Computed values

Crystal & Space group & Case & Functional & Remark & Surface energy [J/m²] \\
\hline
GeSiO4 & P21/c & (010) surface, 8.6 Å film & GGA-PBE & doubtful: it includes the strain energy of another functional's geometry & 0.9 \\
ordered Hg0.5Zn0.5Se & R3m & (11-20) slab, 10.4-Å-thick slab & r²SCAN & - & 0.2 \\